First-principles data

- Ca-doped tetragonal (P42/nmc) HfO2 with Ca on 6.25% of cation sites and compensating vacancies on 3.12% of O sites, clamped to the polar phase's (001) plane at -2% biaxial strain, in its own lowest orientation, one quasi-random Hf30Ca2O62 cell: r2SCAN+rVV10 (remark: not checked against measurements; the tetragonal cell is distorted, and is tetragonal only on average) longest edge of the pseudocubic cell 5.143 Å